First-principles data

| formula | space group | case | method | remark | result | experiment |
|---|---|---|---|---|---|---|
| WAl12 | Im-3 | (100) surface | r2SCAN | - | specific surface energy 1.3 J/m^2 | - |
| cubic AlN doped with magnesium to a concentration of 10^19 cm⁻³ and grown at 750 °C and anion share 0.7 | - | - | VASP (PBEsol) | - | acceptor ionization energy EA 0.252 eV | - |
| defect chalcopyrite CdGa2S4 | I-4 | - | PBEsol | - | mass per unit volume 4.06 g/cm³ | density 4.03 g/cm³ (defect chalcopyrite) |
| HgGeO3 | R-3 | - | r²SCAN+rVV10 | - | formation energy per atom -1.3 eV/atom | - |
| aluminum antimonate | Pnc2 | - | r²SCAN+rVV10 | - | mass per unit volume 5.88 g/cm³; E_coh 5.34 eV/atom | - |
| Be3Ga7AlI16 | P1 | - | r²SCAN+rVV10 | - | hole effective mass in the heaviest direction 21.56 m0; vertical energy spacing from the valence band edge to the next band below 0.22 eV; minimum interband spacing to the next-higher band over near-edge electron states 0.03 eV; minimum energy spacing between the highest and second-highest valence bands near the band edge 0.11 eV; energy separation between the CBM and the opposite-spin conduction band edge 0.00 eV; splitting between the spin-up and spin-down valence band maxima 0.00 eV | - |
| ZnInGaS4 | I-4 | - | r²SCAN+rVV10 | - | average volume per atom 22 Å³/atom | - |
| ZrAlSi | I41/amd | (110) surface plane | r2SCAN | - | work function φ 3.8 eV | - |
| B-tantalum pentoxide | C2/c | - | r2SCAN | - | mass per unit volume 8.75 g/cm³; decomposition energy (negative if stable) -112 meV/atom; E_coh 7.39 eV/atom | Ta2O5 (phase not stated): density 8.2 g/cm³ (printed as specific gravity); Ta2O5 (rhombic): cohesive energy 7.1745 eV per atom (0 K) |
| K2Th5Si12 | Immm | - | PBE | - | formation energy per atom -0.5 eV/atom | - |
| Pr2Sm2O4Se3 | Amm2 | - | HSE06 | 4f levels left out | calculated electronic band gap 2.2 eV | - |
| KTa2AsS2 | P63/mmc | - | r²SCAN+rVV10 | - | mass per unit volume 7.91 g/cm³; decomposition energy (negative if stable) 30 meV/atom; E_coh 5.58 eV/atom; Fermi-level density of states 0.13 per eV per atom | - |
| NdVO4 | I41/amd | - | PBEsol | 4f moments left out | net magnetization 0.0 μB per atom | - |
| Ag(111) with a surface layer of Ag3Pd (T = 200 °C, strain = −1%) | - | - | RPBE energies in a Boltzmann average over cells with 0 to 3 CO | - | fractional coverage of CO 0.004 ML | - |
| DyPtAs | P63/mmc | (0001) surface plane | RPBE | - | RPBE E_ads(N2, molecular) -0.61 eV | - |
| CsCl-type TiOs | - | - | r2SCAN | - | calculated electronic band gap 0.0 eV | band gap 0 eV (B2, a metal, no gap) |